formula & space group & case & method & remark & result & observed \\
\hline
BiAg6SbO8 & P2 & fixed Na6BiSbO8 cell & DFT-PBE & doubtful & N(E) within ~0.4 eV of EF 0.422 states/eV per atom & - \\
ordered InSe0.5S0.5 & - & free-standing 2D crystal, uniaxially strained in-plane by +2%, normal to a shortest lattice vector & DFT (LDA) & - & theoretical VBM–CBM gap 1.5 eV & - \\
IrPt2NiSi2 & R-3m & at 2 GPa & DFT (LDA) & - & lattice parameter a 3.344 Å; cell length c 26.59 Å; crystal density 13.49 g/cm³; ⟨dNN⟩ 2.376 Å; shortest center-to-vertex distance in the Ir coordination polyhedron 2.690 Å; longest center-to-vertex distance in the Ir coordination polyhedron 2.690 Å & - \\
PbZrBa2O6 & P4/mmm & biaxial ε∥ = -1.2%, (001) plane & SevenNet-l3i5 (machine-learned potential) & - & lowest ω_opt(Γ) (< 0 if imaginary) 68.92 cm⁻¹ & - \\
Al2YLaO6 & R32 & biaxial ε∥ = +1.5%, (10-10) plane & DFT-r2SCAN & doubtful: the cells may differ in a second way, such as a distortion that only some of them made, so their differences needn't come from the stated change & strain energy per atom 4.806 meV per atom; average in-plane stress (σxx + σyy)/2 (tensile > 0) 5.652 GPa & - \\
Cs2GeSnCl6 & P4/mmm & - & DFT-PBE & - & E_form -1.6 eV/atom & - \\
MnInSr3O6 & C2/c & - & PBE+U & - & lattice parameter a 9.214 Å; unit cell dimension b 9.820 Å; cell length c 7.033 Å; interaxial angle β in the conventional cell 92.10 degrees & - \\
ordered KCl0.75Br0.25 & R-3m & - & DFT-PBEsol & - & hole eff. mass (directional harmonic avg.) 2.104 m_0; Voigt–Reuss–Hill shear modulus 9.49 GPa; VRH-averaged elastic modulus E 24.12 GPa; elastic stiffness coefficient c11 29.53 GPa; elastic stiffness coefficient c12 9.71 GPa & - \\
TaNb3Co8 & R3m & -1.5% biaxial strain in the (0001) plane & DFT-PBEsol & - & N(E) within ~0.4 eV of EF 1.451 states/eV per atom; strain energy per atom 9.052 meV per atom; average in-plane stress (σxx + σyy)/2 (tensile > 0) -8.188 GPa & - \\
delta′-NbN & P6_3/mmc & uniaxial strain ∥ [0001]: +1% & optB88-vdW & - & N(E) within ~0.2 eV of EF 0.198 states/eV per atom; average electron speed at the Fermi level 4.184 10⁵ m/s; strain energy per atom 1.841 meV per atom; uniaxial stress (+ tensile, − compressive) 5.505 GPa & - \\
In2Sb2SeSTe4 & Imm2 & - & LAK & doubtful: it includes the strain energy of another functional's geometry & E_form 0.0 eV/atom & - \\
baddeleyite-type TaNO & - & ε = +3% along [100], all other strain components zero & HSE06@PBE & - & theoretical VBM–CBM gap 3.4 eV & unstrained TaNO (P21/c): band gap 2.5 eV \\